DFT results

YNiGe [Pnma], r2SCAN structure, axes b < a < c by HSE06 + Boltzmann transport with a constant mean free path (remark: the same calculation in r2SCAN missed its lab check) -> ordinary R_H (B ∥ a, B → 0, 295 K) 4.41 ×10⁻¹⁰ m³/C, ordinary R_H at 295 K (H ∥ b, low-field limit, negative if electron-like) -0.199 ×10⁻¹⁰ m³/C, R_H (ordinary, B → 0, B ∥ c, T = 295 K, negative if electron-like) 3.08 ×10⁻¹⁰ m³/C, directionally averaged low-field Hall coefficient R_0 at T = 295 K 2.43 ×10⁻¹⁰ m³/C
α-aluminium oxide [R3̄c, #167], oxygen vacancy, overall spin moment 0 μB when the defect charge is 0, 1 μB when it is -1 by DD-r2SCAN (remark: one charge is never the lowest (negative U); such values missed their lab check) -> vertical defect-to-conduction-band transition energy, initial charge -1 3.10 eV, vertical PL energy, valence band hole captured by the defect at q = -1 7.05 eV
CN adlayer on Si-terminated CoSi₂(111), 1.12 nm² of surface per periodic cell by rev-vdW-DF2 (remark: the surface itself rearranges; at best metastable in rev-vdW-DF2) -> eΦ at an adsorbate coverage of 11.7 per nm² 7.95 eV, Bader net charge per adsorbed species (mean) at 11.7/nm² -0.85 e, eΦ at an adsorbate coverage of 13.5 per nm² 8.66 eV, Bader net charge per adsorbed species (mean) at 13.5/nm² -0.85 e
gas-phase DEA channel Al(O₂CH)₃ + e⁻ → Al(O₂CH)₂⁻ (rearranged) + O₂CH by B2GP-PLYP-D3(BJ)//ωB97X-D3(BJ) (remark: not checked against measurements) -> thermodynamic threshold (T = 0 K) 4.56 eV
In-Ga-Zn oxide (amorphous, 2:2:1 metal atomic ratio), O atom (bonded to 3 In and 1 Zn; 2.71 Å from the defect) at interstitial H (charge -1; as H on metal; nearest metals In at 1.9 Å, In at 2.0 Å, In at 2.2 Å, Zn at 2.9 Å and Ga at 3.2 Å) by r2SCAN (remark: not checked against measurements; a learned potential made the glass; usually not the lowest form at this charge; without the cell's charged background, about 0.2 eV higher per unit of positive charge; with the core hole its sign may differ) -> initial-state O 1s binding energy relative to the average for oxygen in the defect-free film 0.09 eV, initial-state O 1s core-level shift (CLS) from the same atom's binding energy in the pristine structure -0.37 eV
the gas-phase dissociation NbOBr⁺ → NbO⁺ + Br by ωB97M-V//ωB97X-D3(BJ) (remark: not checked against measurements) -> D(0 K) 3.01 eV
pristine TiN(100), reaction MoCp2H2 → MoH2(C5H5)* + C5H5* (MoCp2H2 = bis(cyclopentadienyl)dihydridomolybdenum) at a full inhibitor layer of bis(dimethylamino)dimethylsilane (bound by SiMe2(NMe2)2 → SiC4H12N* + C2H6N*; 1.1 per nm²), 10 Pa gas pressure, 1.78 nm² cell by transition-state theory on optB88-vdW//r2SCAN+rVV10 (remark: not checked against measurements; its electronic state is in doubt; with estimated vibrations) -> Arrhenius activation energy E_a with the adsorbed state as initial state, T = 250 °C 2.24 eV, log10[k(250 °C)/s⁻¹] for the adsorbed precursor state reacting -9.3
MgCu₄In [F4̄3m, #216], (001)-oriented single crystal, current direction [110], completely diffuse boundary scattering at the surfaces by r2SCAN + a Boltzmann size-effect model (remark: not checked against measurements; its bulk resistivity comes from a calculation that missed its lab check) -> resistivity of a 5 nm wide square wire at 295 K 22.8 μΩ cm, resistivity of a 10 nm wide square wire at 295 K 16.0 μΩ cm, resistivity of a 20 nm wide square wire at 295 K 12.5 μΩ cm
reaction PbOCl(g) → PbO(g) + Cl(g) by PBE0-D3(BJ)//ωB97X-D3(BJ) (remark: not checked against measurements) -> dissociation energy at 0 K 2.12 eV
rs-AlN with 41.7 cation% In, no applied stress, one SQS realization with cell contents Al₂₈In₂₀N₄₈ by LDA (remark: not checked against measurements) -> cell length a 4.310 angstrom
InP (indium monophosphide), potassium in an interstitial position, best-case growth conditions for incorporation, μ_K = -0.86 eV with the elemental standard state as zero by r2SCAN+rVV10 with HSE06 band edges + a hydrogenic model with r2SCAN's band mass (remark: a lower state may be missing; not checked against measurements) -> ΔE_f(q = 0) with the Fermi energy at the VBM 2.93 eV
reaction CH₃C* + O* → CH₂C* + OH* on the Ir(111) surface by r2SCAN+rVV10//rev-vdW-DF2 (remark: the same calculation in rev-vdW-DF2 missed its lab check) -> activation energy relative to the separately adsorbed reactants 1.70 eV